First-principles data

Formula; System; Functional; Remark; log10 of the uptake rate on hydrogen-terminated silicon relative to SiO2 at 150 °C; log10 of the uptake rate on hydrogen-terminated silicon relative to SiO2 at 250 °C; log10 of the uptake rate on hydrogen-terminated silicon relative to SiO2 at 350 °C
dimerized Si(100) (2×1) with one Si-H bond on every dimer atom vs. a-SiO2 with [OH] = 4.1 nm⁻²; initial uptake of tetrakis(dimethylamido)molybdenum with no inhibitor, precursor gas at 10 Pa; transition-state theory on r2SCAN+rVV10 (no better than guessing on published processes); "this method missed its lab check on sticking probabilities; first steps on ideal surfaces, not a film's selectivity; one patch of a glass that a learned potential made; the slab has a lower form; this approach missed its lab check on selectivity; uptake on H-terminated Si may be too high; uptake on SiO2 may be too high"; -5.9; -5.8; -5.6